First-principles data

When interstitial H (charge +1; 0.2 Å into the amorphous SiO2 from the interface at the C face (000-1) of 4H-SiC; nearest its centre are H at 0.0 Å, N at 1.0 Å and Si at 2.4 Å) in a stack of SiO2 (nitrided) on SiC (4H polytype, polar planes) is calculated with PBEsol on HSE06 geometries (remark: atoms' shifts narrowly missed their lab check; one small model of the interface), the change in initial-state C 1s binding energy caused by the defect at one atom 3.1 Å from its centre is 0.56 eV, the change in initial-state C 1s binding energy caused by the defect at one atom 3.2 Å from its centre is 0.55 eV, the change in initial-state O 1s binding energy caused by the defect at one atom 3.2 Å from its centre is 0.43 eV, the change in initial-state N 1s binding energy caused by the defect at one atom 3.2 Å from its centre is 0.55 eV, the change in initial-state C 1s binding energy caused by the defect at one atom 3.3 Å from its centre is 0.52 eV and the defect-induced N 1s core-level binding energy shift (initial-state approximation, mean of 2 atoms at 3.3 Å from the defect centre) is 0.55 eV.